According to DFT-HSE06, a Ge vacancy near the interface of SiO2 on relaxed Si0.75Ge0.25(001) (7.9 Å into the Si0.75Ge0.25 from interface 1, at a site bonded to 1 Ge + 3 Si, Fermi level at the VBM of Si0.75Ge0.25, against Ge) (remark: one site in one model; not checked against measurements) has a formation energy (charge +2) of 4.22 eV, a formation energy (charge +1) of 3.89 eV, a formation energy (charge 0) of 3.97 eV, a formation energy (charge -1) of 4.35 eV and a formation energy (charge -3) of 6.54 eV.
According to DFT-HSE06, the aluminum–vacancy complex (Al$_\text{Si}$–Vac$_\text{N}$) in sinoite (disilicon dinitride oxide) (charge -1, spin 1/2, about C1 symmetry, nucleus: Si with 1 O at 1.63 Å and 3 N at 1.70 to 1.73 Å, 2.95 Å from the atom with the most spin) (remark: the isotropic part lacks core polarization) has a principal ²⁹Si hyperfine value (smallest in size) of -27.7 MHz, a principal ²⁹Si hyperfine value (middle in size) of -27.8 MHz and a principal ²⁹Si hyperfine value (largest in size) of -34.1 MHz.
At the DFT-r2SCAN level, the coherent twin boundary on (111) in Cu (space group Fm-3m) (under 2% tensile biaxial strain in the plane) (remark: not checked against measurements) shows a fault energy of 27.5 mJ/m².
According to a mean-field microkinetic model on optB88-vdW//rev-vdW-DF2 (worse than guessing on published processes), thermal Rh ALD on Rh(111) using a Rh(EtCp)(CO)2/NH$_3$/H$_2$ pulse sequence (doses: 10 Pa for 2 s then 100 Pa for 10 s then 100 Pa for 10 s, with 5 s purges) (remark: this model missed its lab check; the model has no sink for the precursor's carbon, so any that stays limits growth; self-limited growth) has a net Rh growth per cycle (100 °C) of 0.23 atoms/nm² and a net Rh growth per cycle (400 °C) of 22 atoms/nm².